DFT results

Task: estimate the r2SCAN+rVV10 result for trigonal Si3N4 (10-10) with an AgAuF4 (110) overlayer.
Answer: interfacial work of separation 2.68 J m⁻², shortest nearest-neighbour distance across the interface 1.57 Å and interface dipole (ID) 0.37 eV

Task: estimate the r2SCAN+rVV10 result for Fd-3m MgCu2(100) on P21/c Pd7Se2(10-1).
Answer: interfacial work of separation 3.06 J m⁻², shortest nearest-neighbour distance across the interface 2.37 Å and junction contact potential -1.33 eV

Task: estimate the r2SCAN+rVV10 result for SrIn2P2 (0001) with a CdAs2O6 (10-10) overlayer.
Answer: interfacial work of separation 2.05 J m⁻², shortest nearest-neighbour distance across the interface 2.07 Å and interface dipole (ID) 2.80 eV

Task: estimate the DFT-r2SCAN result for NbNi3 on top of GaN (10-10).
Answer: interface energy 1.03 J m⁻²

Q: What does r2SCAN+rVV10 with HSE06 band edges give for monolayer ZrSe2 on Td-WTe2 (remark: this method failed a lab check: a barrier's change between two contacts, against spectra)?
A: The electron barrier height is 0.223 eV and the hole barrier height is 0.819 eV.

Q: What does r2SCAN+rVV10 with HSE06 band edges give for AlAs (110)/AlInP2 (112) [zincblende (110)] (remark: not checked against measurements)?
A: The valence-band offset (film minus the substrate) is 0.14 eV and the conduction-band offset (film minus the substrate) is -0.06 eV.

Task: estimate the r2SCAN+rVV10 with HSE06 band edges result for I41/a HfGeO4(112) on Fm-3m PbSe(110).
Answer: valence-band offset (film minus the substrate) -2.94 eV

Task: estimate the r2SCAN+rVV10 with HSE06 band edges result for Y2Si2O7 (110)/GaSe (0001) (P6_3/mmc).
Answer: valence-band offset (film minus the substrate) -1.71 eV and conduction-band offset (film minus the substrate) 3.12 eV

Task: estimate the r2SCAN+rVV10 with HSE06 band edges result for the Ti5Te4 (110)/Ge2Sb2Te5 (0001) interface (remark: this method failed a lab check: a barrier's change between two metals on one substrate).
Answer: electron barrier height -0.14 eV and hole barrier height 0.47 eV

Task: estimate the r2SCAN+rVV10 result for TiN (100) with a cubic LaAlO3 (110) overlayer (remark: this method missed its lab check).
Answer: out-of-plane static dielectric constant of the film 29.7

Q: What does r2SCAN+rVV10 give for a film of Cr (110) on anatase-structured TiO2 (001) (remark: this method failed a lab check: a work of adhesion's change between two substrates)?
A: The interfacial work of separation is 2.20 J m⁻², the work of adhesion (capped at twice the metal surface energy) is 2.20 J m⁻² and the contact angle (CA) is 107 deg.

Task: estimate the r2SCAN+rVV10 result for P63/mmc NiAs(10-10) on Fd-3m La2Zr2O7(110) (remark: this method failed a lab check: work of separation).
Answer: interfacial work of separation 0.52 J m⁻²